ScSiTe$_3$ (space group No. 162), 2D sheet, layer number N = 1; DFT-LDA; ionization energy: 5.5 eV